DFT results

formula; space group; case; functional; remark; total magnetic moment per atom [Bohr magnetons per atom]; expt.
Al1 Ba2 O6 Ru1; #225; -; LDA; not the ground state; 0.20; -
Fe10 Ge1 Si1; #12; -; PBEsol; -; 1.60; -
Co1 Mn1 Te1; #216; [111] axis strained uniaxially by -1.5%; LDA; -; 1.33; -
Ag1 As2 Co1 Pd2; #115; -; r2SCAN; -; 0.26; -
F6 N1 O2 Pt1; #65; -; BLYP+SOC; doubtful: the run may have ended in a false, metastable or unconverged electronic or spin state; 0.00; -
Pt2 S5 Se1 V1; #156; -; HSE06+D3(BJ); -; 0.11; -
F6 Tl2 V1; #225; [111] axis strained uniaxially by +1.6%; sX-LDA; -; 0.11; -
Co2AuSn2; P3m1; at 3 GPa; HSE06; -; 0.74; -
CoFBr; P21/m; on the lattice of CoFCl; r²SCAN+rVV10; -; 1.00; -
FeCo2Ga; Fm-3m; +2.4% biaxial strain in the (001) plane; HSE03; -; 1.55; unstrained FeCo2Ga (Fm-3m): saturation moment per atom 1.29 μB
Al3 Co4 Ge1; #123; -; BEEF-vdW; -; 0.18; -
MgCuF4; P21/c; -; LDA; -; 0.17; -